Simulation summary

r²SCAN predicts that Ni3As (Cmcm) has a ρλ along the worst axis of 17.5 ×10⁻¹⁶ Ω m² and a spin polarization P of the electric current of 27 %.
r²SCAN predicts that CaIr12B6 (R-3m) has a ρλ along the worst axis of 16.8 ×10⁻¹⁶ Ω m².
r²SCAN predicts that Sr3Ni2Ga3 (C2/m) has a ρλ along the worst axis of 31.1 ×10⁻¹⁶ Ω m².
r²SCAN predicts that Ir5Sn7 (I4mm) has a ρλ along the worst axis of 39.2 ×10⁻¹⁶ Ω m².
r²SCAN predicts that La3RhSn (Amm2) has a ρλ along the worst axis of 70.6 ×10⁻¹⁶ Ω m² and a spin polarization P of the electric current of 4 %.
r²SCAN gives BaRu2Ge2B (P4/mmm) a ρλ along the worst axis of 36.4 ×10⁻¹⁶ Ω m².
r²SCAN gives DyNi3Al9 (R32) a ρλ along the worst axis of 32.8 ×10⁻¹⁶ Ω m².
r²SCAN gives TiVN (P21/c) a ρλ along the worst axis of 25.8 ×10⁻¹⁶ Ω m².
r²SCAN predicts that BaCa2 (C2/m) has a ρλ along the worst axis of 92.1 ×10⁻¹⁶ Ω m² and a spin polarization P of the electric current of 26 %.
r²SCAN predicts that LaMgPd2 (Pmmn) has a ρλ along the worst axis of 72.9 ×10⁻¹⁶ Ω m².
r²SCAN gives HfZr2Bi (I-4) a ρλ along the worst axis of 64.1 ×10⁻¹⁶ Ω m².
r²SCAN predicts that Y3Mg3PtAu2 (P-62m) has a ρλ along the worst axis of 22.3 ×10⁻¹⁶ Ω m².